YNi4Si (Cmmm); r²SCAN; phonon energy below which half of the resistivity at 77 K lies: 18 meV
Y2RhIrAl (Imm2); r²SCAN; phonon energy below which half of the resistivity at 77 K lies: 12 meV